First-principles data

Calculations on HfV3CN3 [P4mm, No. 99] with SevenNet-0 (machine-learned potential) yield a lowest Γ-point phonon frequency excluding acoustic modes (imaginary reported as negative) of 45.11 cm⁻¹.